1. CaPtAl4 in Cmcm: DFT-r2SCAN R at λ = 450 nm 58 %, R at λ = 550 nm 59 %, R at λ = 633 nm 60 %, R at λ = 650 nm 60 %
2. LaAgSi in Immm: DFT-r2SCAN R at λ = 450 nm 41 %, R at λ = 550 nm 49 %, R at λ = 633 nm 46 %, R at λ = 650 nm 46 %
3. Au8BiSr2 in #12: DFT-r2SCAN R at λ = 450 nm 55 %, R at λ = 550 nm 61 %, R at λ = 633 nm 64 %, R at λ = 650 nm 64 %
4. Ca3In2Zn in #65: DFT-r2SCAN R at λ = 450 nm 56 %, R at λ = 550 nm 58 %, R at λ = 633 nm 59 %, R at λ = 650 nm 60 %
5. H3IrLu in #63: DFT-r2SCAN R at λ = 450 nm 35 %, R at λ = 550 nm 47 %, R at λ = 633 nm 50 %, R at λ = 650 nm 50 %
6. BaRh2Al9 in P6/mmm: DFT-r2SCAN R at λ = 450 nm 60 %, R at λ = 550 nm 61 %, R at λ = 633 nm 59 %, R at λ = 650 nm 58 %
7. As2CaLaNi2 in #164: DFT-r2SCAN R at λ = 450 nm 32 %, R at λ = 550 nm 46 %, R at λ = 633 nm 43 %, R at λ = 650 nm 42 %
8. Ca8Rh2Sn in #12: DFT-r2SCAN R at λ = 450 nm 42 %, R at λ = 550 nm 49 %, R at λ = 633 nm 53 %, R at λ = 650 nm 53 %
9. Al2Au5Y in #71: DFT-r2SCAN R at λ = 450 nm 51 %, R at λ = 550 nm 64 %, R at λ = 633 nm 73 %, R at λ = 650 nm 73 %
10. InPt2SiSr in #129: DFT-r2SCAN R at λ = 450 nm 55 %, R at λ = 550 nm 56 %, R at λ = 633 nm 62 %, R at λ = 650 nm 63 %
11. Au4Ga4In3 in #71: DFT-r2SCAN R at λ = 450 nm 76 %, R at λ = 550 nm 78 %, R at λ = 633 nm 79 %, R at λ = 650 nm 79 %
12. Au5Sn2Sr2 in #12: DFT-r2SCAN R at λ = 450 nm 55 %, R at λ = 550 nm 56 %, R at λ = 633 nm 60 %, R at λ = 650 nm 60 %
13. Mg3NbRh4 in #139: DFT-r2SCAN R at λ = 450 nm 54 %, R at λ = 550 nm 54 %, R at λ = 633 nm 55 %, R at λ = 650 nm 56 %
14. Ga2MgZn in #63: DFT-r2SCAN R at λ = 450 nm 79 %, R at λ = 550 nm 76 %, R at λ = 633 nm 73 %, R at λ = 650 nm 72 %
15. Al8CuY2 in #123: DFT-r2SCAN R at λ = 450 nm 63 %, R at λ = 550 nm 60 %, R at λ = 633 nm 55 %, R at λ = 650 nm 55 %
16. Sc3Ni11Si4 in P63/mmc: DFT-r2SCAN R at λ = 450 nm 57 %, R at λ = 550 nm 61 %, R at λ = 633 nm 61 %, R at λ = 650 nm 62 %